First-principles data

- Sr2AcRuO6 (P21/c): DFT (r2SCAN) ruthenium electric field gradient (V$_{zz}$) -1.42 ×10²¹ V/m², Ru-site field-gradient asymmetry parameter 0.99, magnitude of e²qQ/h at the Ru site 15.8 MHz, frequency of the uppermost Ru NQR line 4.19 MHz
- CsRb4I5 (Immm): r2SCAN+rVV10 cesium electric field gradient (V$_{zz}$) 2.10 ×10²¹ V/m², Cs-site field-gradient asymmetry parameter 0.78, magnitude of e²qQ/h at the Cs site 0.174 MHz, frequency of the uppermost Cs NQR line 0.035 MHz
- Zr4In (Imma): DFT (r2SCAN) indium electric field gradient (V$_{zz}$) -1.21 ×10²¹ V/m², In-site field-gradient asymmetry parameter 0.22, magnitude of e²qQ/h at the In site 22.7 MHz, frequency of the uppermost In NQR line 3.76 MHz
- triclinic C$_{18}$H$_{16}$CdN$_{14}$O$_2$ (No. 2): r2SCAN+rVV10 cadmium electric field gradient (V$_{zz}$) 9.58 ×10²¹ V/m², Cd-site field-gradient asymmetry parameter 0.53, oxygen electric field gradient (V$_{zz}$) -12.8 ×10²¹ V/m², O-site field-gradient asymmetry parameter 0.77, magnitude of e²qQ/h at the O site 7.92 MHz, frequency of the uppermost O NQR line 2.18 MHz
- hexagonal Cu3 Sb1 (No. 194): DFT (r2SCAN) copper electric field gradient (V$_{zz}$) -1.17 ×10²¹ V/m², Cu-site field-gradient asymmetry parameter 0.02, magnitude of e²qQ/h at the Cu site 6.23 MHz, frequency of the uppermost Cu NQR line 3.12 MHz, antimony electric field gradient (V$_{zz}$) -5.59 ×10²¹ V/m², Sb-site field-gradient asymmetry parameter 0.00
- orthorhombic Ag2 Cl4 Na1 (No. 74): r2SCAN+rVV10 sodium electric field gradient (V$_{zz}$) -0.44 ×10²¹ V/m², Na-site field-gradient asymmetry parameter 1, magnitude of e²qQ/h at the Na site 1.12 MHz, frequency of the uppermost Na NQR line 0.643 MHz
- orthorhombic O1 Sn1 (No. 31): r2SCAN+rVV10 tin electric field gradient (V$_{zz}$) -24.8 ×10²¹ V/m², Sn-site field-gradient asymmetry parameter 0.39, oxygen electric field gradient (V$_{zz}$) -6.42 ×10²¹ V/m², O-site field-gradient asymmetry parameter 0.10, magnitude of e²qQ/h at the O site 3.97 MHz, frequency of the uppermost O NQR line 1.19 MHz
- tetragonal B2 Ga1 Ir5 Y2 (No. 127): DFT (r2SCAN) yttrium electric field gradient (V$_{zz}$) 6.11 ×10²¹ V/m², Y-site field-gradient asymmetry parameter 0.83, gallium electric field gradient (V$_{zz}$) 5.17 ×10²¹ V/m², Ga-site field-gradient asymmetry parameter 0.00, magnitude of e²qQ/h at the Ga site 21.4 MHz, frequency of the uppermost Ga NQR line 10.7 MHz